DFT results

crystal, space group, case, theory, result
LaScAl2O6, Imm2, +1.5% biaxial strain in the (010) plane, GGA-PBEsol, maximum first-shell bond length around scandium 2.181 Å; strain perpendicular to the (010) plane -1.152 %
YScSb4, Amm2, -1.2% biaxial strain in the (100) plane, GGA-PBE, maximum first-shell bond length around scandium 3.208 Å
ScPb2NbO6, Pmm2, -, GGA-PBE, maximum first-shell bond length around scandium 2.159 Å
Sc2In3AlN6, Pmm2, at 4 GPa, GGA-PBEsol, maximum first-shell bond length around scandium 2.266 Å; (V − V0)/V0 -1.911 %
ScPb2TaO6, Amm2, -, GGA-PBE, maximum first-shell bond length around scandium 2.166 Å
Sc4TiN4P, Cm, -3% biaxial strain in the (100) plane, GGA-PBEsol, maximum first-shell bond length around scandium 2.469 Å; strain perpendicular to the (100) plane 1.404 %
ScIn2GaN4, Cm, -0.5% biaxial strain in the (001) plane, GGA-PBEsol, maximum first-shell bond length around scandium 2.129 Å; strain perpendicular to the (001) plane 0.485 %
Sc2InAl2N5, Immm, +3% uniaxial strain along [100], r²SCAN, maximum first-shell bond length around scandium 2.327 Å; mean lateral strain ε_lat -0.568 %